compound  case  theory  remark  ionization potential (IP) [eV]
Sn<sub>2</sub>PtSSe<sub>5</sub>  atomically thin sheet, strained +1.5% along both in-plane axes  DFT (LDA)  doubtful  6.0
Al2SeS  sheet  r2SCAN+D3(BJ)  -  6.2